Sr8CoIrAu2 [I4/mmm, No. 139]
functional: r²SCAN+SOC
remark: doubtful: it includes the strain energy of another functional's geometry
E_mix (ref. Sr4IrAu and Sr4CoAu, both P4/mmm): -5.061 meV per atom